We ran r2SCAN+D4 on ordered Zn0.5Hg0.5S (space group P-4m2) (cell parameters taken from CdHgS2) and found that its m_h* (harmonic average over directions) is 0.205 m0. When NaYSe2 (space group R-3m) is calculated with MACE-MPA-0+D3(BJ) (machine-learned potential), the mean atomic volume is 25 A^3/atom. When PbGe15 (space group P3m1) is calculated with PBEsol, the mean atomic volume is 24 A^3/atom. When Cd2SSe (space group Cm) (Cm order with 56% unlike pairs) is calculated with WC, the formation energy per atom is -0.6 eV atom⁻¹. We ran PBE on α-NaS (space group P-62m) (+2% biaxial strain in the (0001) plane) and found that its m_h* (harmonic average over directions) is 1.095 m0, its strain energy is 3.097 meV atom⁻¹ and its mean in-plane stress (negative in compression) is 1.260 GPa. We ran PBE on TiSiC2 (space group P3m1) (P3m1 chemical order, 38% hetero-pairs) and found that its electron effective mass m* is 0.89 m0. When ordered CdS0.75Se0.25 (space group R-3m) (P = 1.5 GPa) is calculated with WC (remark: doubtful), the electronic density of states near the Fermi level (within about 0.2 eV) is 0.082 states/eV per atom. When ordered Sn0.5Si0.5O2 (space group Cmmm) (biaxially strained by +2% in the (001) plane) is calculated with PBEsol+D3(BJ), the calculated band-gap energy is 1.8 eV. We ran PBE on WMo5C6 (space group Amm2) (uniaxial strain ∥ [001]: -0.5%) and found that its electronic density of states near the Fermi level (within about 0.4 eV) is 0.212 states/eV per atom. When RbNiF3 (rubidium nickel fluoride) (space group Pm-3m) is calculated with LDA, the largest local spin magnetic moment μ_spin is 1.378 μB. When Ga3PAsSb (space group Imm2) (biaxially strained by +0.5% in the (001) plane) is calculated with PBEsol+D3(BJ), the calculated band-gap energy is 0.3 eV. When Rb5CuSe3 (space group P-62m) (+3% biaxial strain in the (11-20) plane, other dimensions held) is calculated with PET-OMat-S (machine-learned potential) (remark: without LO-TO splitting), the top zone-centre optical mode is 152 cm-1.